DFT results

[PBEsol+DMFT] SnMoS4 (R3m): calculated bandgap = 0.00 eV
[r2SCAN+D3(BJ)] Mg₂SiO₄ (P-3m1): static dielectric constant ε_0 = 7.2; vs experimental value: Mg2SiO4 (forsterite, Pnma): static permittivity = 6.22 (298 K, at 1 MHz)
[HSE06+BSE] alpha-BeO, [1-100] axis strained uniaxially by +3.6%: E_b^exc of the direct-exciton ground state = 0.643 eV, spectral position of the lowest-energy bright exciton = 8.566 eV, n_BSE(589 nm) = 1.795; vs experimental value: unstrained BeO (hexagonal, P63mc): refractive index = 1.72 (at 589 nm); unstrained BeO (wurtzite, P63mc): exciton binding energy = 175 meV, or 0.175 eV
[HSE12s] Sc₆In₃PN₂ (C2/m): volume = 18.6 Å3/atom